Calculations on LaMgNiAl in Amm2 with r2SCAN yield a Fermi-level DOS projected onto La 5d orbitals (per eV per La atom) of 0.79, a Fermi-level DOS projected onto La 4f orbitals (per eV per La atom) of 0.066, a Fermi-level DOS projected onto Ni 3d orbitals (per eV per Ni atom) of 0.22 and a Fermi-level DOS projected onto Al 3p orbitals (per eV per Al atom) of 0.24. With r2SCAN, we obtain for tetragonal Ir4PdY5 in P4/mmm a Fermi-level DOS projected onto Y 4d orbitals (per eV per Y atom) of 0.25, a Fermi-level DOS projected onto Ir 5d orbitals (per eV per Ir atom) of 0.32 and a Fermi-level DOS projected onto Pd 4d orbitals (per eV per Pd atom) of 0.14. Calculations on tetragonal O10Sr4Tc3 in I4/mmm with r2SCAN shifted to the HSE06 gap yield a direct absorption onset at α = 1 μm⁻¹ of 3.24 eV, a theoretical absorption threshold measured from the band-gap energy of 0.41 eV, a direct absorption onset at α = 10 μm⁻¹ of 3.33 eV, a 589 nm absorption coefficient due to k-conserving transitions of 0.00 per μm and an ideal solar cell efficiency for a 0.5 μm thick absorber with direct absorption only of 2.4 %. With HSE06, we obtain for LaMnFeO5 in Pbam a largest unsigned sphere-projected magnetic moment among iron sites of 3.92 Bohr magnetons, a largest unsigned sphere-projected magnetic moment among manganese sites of 2.59 Bohr magnetons and a largest unsigned sphere-projected magnetic moment among oxygen sites of 0.24 Bohr magnetons. Calculations on CmAuAl4Ge2 in R-3m with r2SCAN yield a per-atom electron population of the occupied Al(3p) states of 2.0, a band center ε_3p − E_F of occupied Al states of -4.51 eV, a per-atom electron population of the occupied Ge(4s) states of 1.2, a band center ε_4s − E_F of occupied Ge states of -9.36 eV, a per-atom electron population of the occupied Ge(4p) states of 3.1 and a band center ε_4p − E_F of occupied Ge states of -3.38 eV. Calculations on TiPt12In3 in P4/mmm with r2SCAN yield a compression modulus of 227 GPa. With r2SCAN, we obtain for trigonal Li2Se2Sr in P-3m1 an electron effective mass for density of states calculations of 2.7 mₑ, a N_c at 300 K of 1.1e+20 per cm³, an energy difference between the first and second conduction bands of 1.18 eV, an effective mass (holes) of 0.93 mₑ, a hole DOS effective mass of 1.8 mₑ and a VB effective density of states at 300 K of 5.8e+19 per cm³. Calculations on monoclinic Ni2Ti3Zr2 in C2/m with r2SCAN yield an optical absorption per unit volume of a small spherical particle in water between 400 and 700 nm of 12 μm²/μm³ and an optical absorption per unit volume of a small spherical particle in water between 700 and 1350 nm of 4.2 μm²/μm³. With r2SCAN, we obtain for orthorhombic InScZn2 in Amm2 an EFG V_zz (In) of 8.64 ×10²¹ V/m², an electric field gradient asymmetry η at the indium nucleus of 0.65, a magnitude of e²qQ/h at the In site of 161 MHz and a maximum indium nuclear quadrupole resonance (NQR) frequency of 25.9 MHz. With r2SCAN, we obtain for hexagonal OP3Ti5 in P63/mcm an optical dielectric constant (real part, 633 nm) of -7.9 and an imaginary relative permittivity (2nk) at 633 nm of 19. With r2SCAN, we obtain for monoclinic La4NPd in C2/c a hyperbolic window width of 0.00 eV and an average interband ε₂ between 800 and 2500 nm of 39. Calculations on orthorhombic Fe2RbTe3 in Cmcm with r2SCAN+rVV10 yield an average electron effective mass of 2.40 mₑ. Calculations on orthorhombic AgNiS3Sb in P212121 with r2SCAN yield a stiffness matrix element C44 of 8.9 GPa, a stiffness matrix element C55 of 8.8 GPa and a stiffness matrix element C66 of 12.4 GPa. With r2SCAN, we obtain for PrRuO3 in Pnma an average on-site plus induced spin moment μ_s per Ru of 1 Bohr magnetons. Calculations on Cr4GeC2S in P-6m2 with r2SCAN yield a magnetization M of 0.0 μB/atom. Calculations on rhombohedral Mo2Se2TaTe4 in R3m with r2SCAN+rVV10 yield an atomic volume of 24 Å^3/atom.